Calculated properties

formula	space group	case	functional	remark	result	expt.
TaNbCN	R-3m	-	PET-OMAD-S (machine-learned potential)	without LO-TO splitting	top zone-centre optical mode 707 cm⁻¹	-
trigonal WTi₃N₄	P-3m1	neutral nitrogen vacancy (next to 6 Ti), 32-atom cell	DFT-LDA	-	DOS within ~0.4 eV of E_F 0.462 states/eV per atom	-
orthorhombic InGa₂As₃(010) surface	Imm2	18.3 Å film	PBE+D3	-	ionisation energy 4.83 eV	-
In₃Al₃Se₄Te₂	-	ultrathin sheet	PBE+SOC	doubtful	conduction band minimum below the vacuum level 3.53 eV	-
YSc3In4Al4N12	P3m1	-	GGA-PBEsol	-	calculated E_gap 1.60 eV	-
PtAg3	Pm-3m	(111) surface, 4.6 Å film	GGA-PBEsol	-	surface energy 1.24 J/m2	-
hexagonal HfMoN₂(11-20) surface	P-6m2	7.4 Å film	r2SCAN meta-GGA	-	work function Φ 3.97 eV	-
Ta2O5	Cmmm	(010) surface, 13.0 Å film	SCAN	-	conduction band minimum below the vacuum level 4.64 eV	Ta2O5 (phase not stated): electron affinity 3.3 eV
tetragonal BaSrTi₂O₆	I4mm	neutral oxygen self-interstitial, 30-atom cell, from the pure elements	GGA-PBEsol	-	E_f 1.66 eV	-
K3NaTeSeO8	P3m1	-	r2SCAN meta-GGA	doubtful	m_h* (harmonic average over directions) 3.754 m_e	-
orthorhombic ordered Hf₀.₂₅Ti₀.₇₅O₂	Cmmm	titanium-site niobium (site 1 of 2), 1 in 6	GGA-PBEsol	-	total magnetic moment per cell 0.967 μ_B; maximum site-projected spin moment 0.168 μ_B	-
orthorhombic Y₄SeSTe₄	Imm2	-	DFT-LDA	-	enthalpy of formation -1.43 eV per atom	-
tetragonal Hf₂Cd(001) surface	I4/mmm	20.6 Å film	GGA-PBE	-	calculated E_gap 0.00 eV	-
rock-salt ZrN	Fm-3m	(001) surface, 9.2 Å film	GGA-PBE	-	surface energy 1.42 J/m2	-
CdI2-type MgI₂	P-3m1	ultrathin sheet, 2 layers	PW91	-	m_h* (harmonic average over directions) 0.698 m_e	-
orthorhombic Cr₃AlO₄Cl₄	Amm2	ultrathin sheet, 2 layers	rev-vdW-DF2	-	net magnetization 0.75 μB per atom	-
AgInTe2	R3m	(11-20) surface, 6.9 Å film	PW91	-	conduction band minimum below the vacuum level 4.65 eV	-
cubic SrF2	Fm-3m	(111) surface, 16.9 Å film	HSE06@PBE	-	ionisation energy 9.49 eV	SrF2 (Fm-3m): ionisation energy 10.96 eV (printed as work function, counted from valence band top)
Ti2SiGe	Pmmm	In substituting for Si, 1 in 8	GGA-PBEsol	-	energy of substitution 1.23 eV	-
trigonal Ta₂WNb₃C₃N₃	P31m	neutral nitrogen self-interstitial, 36-atom cell	r2SCAN meta-GGA	-	DOS within ~0.4 eV of E_F 0.300 states/eV per atom	-
hexagonal RbTiPBr₂	P-6m2	-	PET-OMat-S (machine-learned potential)	-	incompressibility 35 GPa	-
millerite (NiS)	-	neutral nickel self-interstitial, 30-atom cell	GGA-PBEsol	-	maximum atomic displacement in the host lattice 0.394 angstrom	-
h-MgO	P63/mmc	neutral Mg vacancy, 32-atom cell	GGA-PBE	-	average outward movement of the atoms coordinating the defect site 0.120 angstrom; maximum atomic displacement in the host lattice 0.153 angstrom	-
Sc2SeTe2	R3m	sheet, 2 layers	PBE+D3(BJ)	-	cleavage energy 0.41 J/m2	-